Computed values

Crystal & Space group & Case & Functional & Remark & Result \\
\hline
beta-Ga2O3 & C2/m & interstitial O, charge -2 & r²SCAN & such values missed their lab check & O 1s ΔBE (initial state, defective minus perfect crystal, 2-atom average at 3.4 Å from the defect center) -0.42 eV; O 1s ΔBE (initial state, defective minus perfect crystal, 2-atom average at 4.1 Å from the defect center) -1.09 eV \\
monoclinic InGaZnO$_{4}$ & P2/m & pair made of Mg at the Zn position and Si at the Ga position, row-ordered Ga/Zn, charge state +1 & r²SCAN & such values missed their lab check & initial-state O 1s core-level binding energy shift relative to the pristine crystal for an atom 3.0 Å from the defect center -0.13 eV; initial-state O 1s core-level binding energy shift relative to the pristine crystal for an atom 3.1 Å from the defect center 0.70 eV; initial-state O 1s core-level binding energy shift relative to the pristine crystal for an atom 3.5 Å from the defect center -0.02 eV; O 1s ΔBE (initial state, defective minus perfect crystal, 2-atom average at 3.6 Å from the defect center) 0.52 eV \\